r2SCAN + T-matrix and Boltzmann transport predicts that a Cd<sub>In</sub> center in bixbyite In<sub>2</sub>O<sub>3</sub> (space group Ia-3) (indium site of C2 point symmetry, charge q = -1, scattering from mobile carriers omitted, [defect] = 1 × 10²⁶ m⁻³) (remark: this method missed its lab check on dopants that give free carriers; the defect's scattering is probably a little low) has a lattice contribution to the thermal conductivity at 200 K of 21.9 W/m-K, a lattice contribution to the thermal conductivity at 400 K of 9.40 W/m-K and a lattice contribution to the thermal conductivity at 600 K of 6.24 W/m-K. HISS predicts that carbon on the oxygen site with added hydrogen near the interface of a-Al<sub>2</sub>O<sub>3</sub> on a-InGaZn<sub>4</sub>O<sub>7</sub> (d<sub>int</sub> = 1.9 Å (in a-InGaZn<sub>4</sub>O<sub>7</sub>, from interface #1)) (remark: one site in one model; includes a wider rearrangement of the stack; an unsure charge correction; the passivant doesn't stay bonded at the defect; not checked against measurements) has a hydrogen binding energy (positive when bound, relative to the free atom) for E<sub>F</sub> at the top of the valence band of amorphous InGaZn<sub>4</sub>O<sub>7</sub> of 5.51 eV and a detachment energy of hydrogen as a free atom when the Fermi level lies at midgap of amorphous InGaZn<sub>4</sub>O<sub>7</sub> of 3.81 eV. transition-state theory with Eckart tunneling on ωB97M-V//ωB97X-D3(BJ) gives the gas-phase proton-transfer reaction ZrCl<sub>3</sub>F + HF → ZrCl<sub>2</sub>F<sub>2</sub> + HCl (remark: this method missed its lab check on rates) a log₁₀ reaction probability per collision (100 °C, high-pressure limit) of -3.5, a log₁₀ reaction probability per collision (200 °C, high-pressure limit) of -3.6, a log₁₀ reaction probability per collision (300 °C, high-pressure limit) of -3.6 and a log₁₀ reaction probability per collision (400 °C, high-pressure limit) of -3.6. HSE06 on r2SCAN geometries gives V-doped InGaZnO<sub>4</sub> (R3m, 11.1% of Zn sites substituted, 1.4×10²¹ cm⁻³) (ordered uncharged dopants in a crystal with separate gallium and zinc layers, r2SCAN-optimized lattice of the undoped material, spin-orbit effects ignored) (remark: not checked against measurements) an energy shift of the top of the valence band on doping, with the cores of the host atoms lined up of -0.162 eV, an unfolded spectral weight of the valence band maximum of 64 %, a V contribution to the valence band maximum of 0.5 %, a doping-induced conduction band edge shift (aligned at the host cores) of -0.134 eV, a band-unfolding weight of the CBM state of 99 % and a V character of the CBM of 0.6 %. optB86b-vdW on r2SCAN geometries predicts that migration of the Sn interstitial in hexagonal MoP (space group P-6m2) (remark: not checked against measurements) has a migration energy in the (001) plane of 3.17 eV, a migration barrier in all three dimensions of 3.26 eV, a formation energy of the highest transition state for Sn migration, referenced to bulk Sn of 10.58 eV, an energy cost of the true interstitial over the most stable form, where it replaces a host atom on its site of 2.90 eV and an activation energy for migration as a true interstitial, with no stop on a host atom's site of 0.36 eV. HSE06 on r2SCAN geometries predicts that an In atom (bonded to 5 O; 2.60 Å from the defect) at interstitial H (charge +1; as a hydroxyl; nearest metals Zn at 2.5 Å, In at 2.6 Å, In at 2.6 Å, In at 3.3 Å and Zn at 3.4 Å) in non-crystalline In–Ga–Zn oxide with [In]:[Ga]:[Zn] = 4:1:1 (remark: such values missed their lab check, which had only other elements; a learned potential made the glass) has a quadrupole coupling constant C_Q of ¹¹⁵In of 195 MHz. DFT-r2SCAN predicts that Ti at the coincidence interface of Ir(111) with N-terminated WC-type TaN(0001) (most stable interstitial site, one solute atom per 1.02 nm², matched at 16:13 surface cells, rotated by 13.9°, TaN strained by 2.7% and 2.7%) (remark: not checked against measurements; an idealized interface, with no sites tried inside the TaN) has an E<sub>seg</sub> relative to a substitutional site in bulk Ir (negative if bound) of -1.13 eV. r2SCAN + one-dimensional multiphonon theory with HSE06 coupling predicts that a Ru<sub>Sn</sub> center in rutile SnO<sub>2</sub> (N↑ − N↓ equivalent to 3 μB at q = +1 and 2 μB at q = 0) (remark: other routes probably dominate; depends on where the coupling is taken; such values missed their lab check badly, and real capture can be far faster) has a hole trapping cross-section at 300 K, direct multiphonon mechanism, trap charge 0 before capture of 9.9e-18 cm². DFT-HSE06 predicts that a nearest-neighbor Ga<sub>Hf</sub>–Y<sub>Hf</sub> pair in ordered Hf<sub>0.5</sub>Zr<sub>0.5</sub>O<sub>2</sub> (space group Pc) (polar orthorhombic phase, Hf and Zr in alternate (001) planes, charge -1, spin 1/2, about C1 symmetry, nucleus: O with 1 Zr at 2.06 Å, 1 Hf at 2.10 Å and 1 Y at 2.15 Å, 2.92 Å from the atom with the most spin) (remark: a lower, rearranged state exists) has a ¹⁷O A-tensor eigenvalue of smallest magnitude of -0.21 MHz, a ¹⁷O principal hyperfine coupling constant (middle by magnitude) of -0.32 MHz, a largest-magnitude principal value of the ¹⁷O hyperfine tensor of -11.4 MHz and a core-polarization contribution to the ¹⁷O isotropic hyperfine coupling constant of 2.95 MHz. DFT-r2SCAN predicts that a Re<sub>Ti</sub> center in tetragonal Ti<sub>2</sub>N (space group P4<sub>2</sub>/mnm) has a local magnetic moment on Re of 0 μB, a defect relaxation volume of -2.1 Å3 and a shortest Re-N interatomic distance of 2.04 Å. rev-vdW-DF2 gives the band of the symmetric C-H stretch of CH3 bonded to N (one mode per cell) at the reacting site after the step O-HfCl3* + MeNH2 → O-HfCl2(NHMe)* + HCl (earlier: HfCl4 binds at O-H and loses Cl as HCl) on hydroxylated (101) face of α-cristobalite SiO<sub>2</sub> with 4.9 OH nm⁻² present as single silanols (cell covering 1.6 square nanometres) (remark: not checked against measurements; the product may have lower forms) an IR intensity per cell from the dynamic dipole normal to the surface of 47 km/mol. DFT-HSE06 predicts that a nearest-neighbor N<sub>O</sub>–Sn<sub>Hf</sub> pair in monoclinic HfO<sub>2</sub> (charge +2, spin 1/2, on the O site with 3 Hf at a mean 2.08 Å, about C1 symmetry, nucleus: O with 3 Hf at 2.05 to 2.15 Å, 2.6 Å from the atom with the most spin) (remark: the sign means little, as η is near 1) has a ¹⁷O NQCC of 0.79 MHz and a η<sub>Q</sub> of 0.92. RPBE//r2SCAN+rVV10 predicts that the etch step (*C)3CH + Br(g) → (*C)3C• + HBr(g) (Br• taking H) on H-terminated diamond(111) with one H per top C atom (simulation cell with a 0.88 nm² cross-section parallel to the surface) (remark: not checked against measurements; the gas has taken charge in one state, which semilocal DFT tends to put too low; without the halogen atom's spin-orbit coupling) has an adsorption energy of the reactant in the initial state, negative when bound of -0.80 eV. HSE06 ΔSCF gives an In atom (bonded to 4 O at 1.99 to 2.42 Å and 1 N at 2.17 Å; bonded to the added N; 0.5 Å into the amorphous SiO2 from the interface) at an O vacancy with added N (charge -1; at the interface) in a stack of amorphous SiO2 on amorphous InGaZnO4 (remark: atoms' shifts narrowly missed their lab check; one small model of the interface; includes a wider rearrangement of the stack) an E<sub>B</sub>(In 3d, with defect) − E<sub>B</sub>(In 3d, same atom without defect) of -0.03 eV. DFT-r2SCAN predicts that an H atom (neighbours Zn at 1.66 Å (which has 3 O), Zn at 1.78 Å (3 O); nearest O at 2.54 and 2.60 Å) at an O vacancy holding one H (charge -1; as H on metal; the missing O was bonded to 2 Ga and 1 Zn; nearest metals Ga at 1.5 Å, Ga at 1.7 Å, Zn at 2.1 Å, Zn at 3.2 Å and Zn at 3.4 Å) in non-crystalline In–Ga–Zn oxide with [In]:[Ga]:[Zn] = 1:1:2 (remark: such values missed their lab check, which had only other elements; a learned potential made the glass; metals trap two of the electrons, and in HSE06 such forms are almost never as stable as charge +1; the sign means little, as η is near 1) has a C_Q (e²qQ/h) of ²H of 0.037 MHz and an asymmetry parameter η of the electric field gradient tensor of 0.91. DFT-PBEsol predicts that Be-doped wurtzite ZnO with Be on 8.33% of cation sites (Zn<sub>44</sub>Be<sub>4</sub>O<sub>48</sub> SQS (one configuration), (0001) film strained biaxially by 0%, homogeneous +P to -P or reverse switching through the layered hexagonal structure) (remark: the same calculation in r2SCAN+rVV10 missed its lab check; real films switch at far lower fields) has an intrinsic coercive field for forward switching, from the steepest slope of the energy path of 29.9 MV/cm and an intrinsic coercive field from the maximum slope of the switching path, backward of 30.1 MV/cm. RPBE predicts that a single Co adatom on Ta(110) with 0.25 ML Ge substituted into the top layer (remark: not checked against measurements; a lower route may have been missed; a lower site may have been missed; the adatom is metastable, as it's lower once it enters or rearranges the surface; it may sink or react before it hops; the clean slab's structure differs between functionals; the added element's arrangement is assumed) has an activation energy for adatom exchange with a surface atom of 0.284 eV. DFT-HSE06 gives Sb on Y's site in cubic Y2O3 (space group Ia-3) (on the Y site with 6 O neighbours at a mean 2.28 Å, net spin 0 μB at charge 0 and 1 μB at charge -1, in a metastable form at charge -1) (remark: one charge is never the lowest (negative U); the carrier changes its orbital on the way; from an extrapolated curve; such barriers missed their lab check, and real ones can be far lower) a classical electron-capture energy barrier from the crossing of the configuration-coordinate curves, initial charge 0 of 0.16 eV and an activation barrier for capture of an electron at charge 0, Marcus model of 0.14 eV. PBEsol ΔSCF on r2SCAN+rVV10 geometries gives a surface Ti atom (bonded to H and 8 Si; level with the adsorbate-free surface's top heavy atom) beside intact adsorbed SiH3Cl on bare C54-phase TiSi<sub>2</sub>(001) (coverage 0.64 × 10¹⁴ cm⁻²) (remark: its lab check passed, but had no case like this; the thin slab distorts; the surface is metastable, as it has a lower form; its calibration, in a metal, may not carry over; at best metastable, as a reacted form is lower) an E<sub>B</sub>(Ti 2p3/2) (E<sub>F</sub> = 0, calibrated to one experimental line) of 453.89 eV. PBEsol ΔSCF on r2SCAN+rVV10 geometries gives a surface Pt atom (bonded to 9 Pt, and to O of the adsorbate; 1.2 Å below the adsorbate-free surface's top heavy atom) beside reacted acetic acid (split into C2H3O (on O and Pt) and OH (on Pt)) on Pt(111), with a quarter layer of O in fcc hollows (2×2) (coverage 0.94 per nm²) (remark: other products may be lower) an E<sub>B</sub>(Pt 4f7/2) (E<sub>F</sub> = 0, calibrated to one experimental line) of 71.12 eV and a Pt 4f7/2 BE shift from the substrate signal of 0.06 eV. harmonic transition-state theory on optB88-vdW//rev-vdW-DF2 gives CH<sub>3</sub>CH<sub>2</sub>OH(ads) → CH<sub>3</sub>CHOH(ads) + H(ads) on Ru(0001) at a Cl precoverage of 5.9 nm⁻² (1.02 nm² of surface per periodic cell) (remark: the same calculation in rev-vdW-DF2 missed its lab check on clean surfaces' barriers) a log10(k<sub>f</sub>/s⁻¹) at 200 °C of 2.6, a log10(k<sub>f</sub>/s⁻¹) at 300 °C of 4.2, a log10(k<sub>f</sub>/s⁻¹) at 400 °C of 5.3 and a 300 °C reverse rate constant per site at unit coverages, log10(k/s⁻¹) of 8.0. LDA on r2SCAN+rVV10 geometries predicts that a slab model of the monoclinic ZrO<sub>2</sub> (-111) surface (P21/c, free-standing, 6 cation layers) (with 2 H2O taken up on each face, doped with 1 La for Zr and 1 interstitial H per 44 Å² cell, dopants in the second cation layer) (remark: not checked against measurements; sensitive to the arrangement of H) has a ΔE<sub>vac</sub>(doped) − ΔE<sub>vac</sub>(undoped) with ΔE<sub>vac</sub> taken as dopant-side face minus far face of -0.24 eV. r2SCAN+rVV10 gives the reaction MoO2Cl2 → MoO2Cl* + Cl* (dissociative adsorption) on Au(111) surface, no adsorbates or surface termination groups (cell cross-section 1.16 nm² parallel to the surface) (remark: this method missed its lab check on barriers; a higher saddle may lie on the way; the saddle covers only a later part of the step; the saddle covers only part of the step) a reverse barrier of 0.08 eV. DD-PBE0 on HSE06 geometries predicts that Hf on La's site next to interstitial O in hexagonal La2O3 (space group P-3m1) (charge +2, spin 1/2, about C1 symmetry, nucleus: La with 7 O at 2.35 to 2.75 Å, 2.75 Å from the atom with the most spin) (remark: the isotropic part lacks core polarization) has an isotropic hyperfine constant a<sub>iso</sub> of ¹³⁹La of -23.8 MHz and an anisotropic ¹³⁹La hyperfine coupling constant b (A∥ = a + 2b) of -1.43 MHz.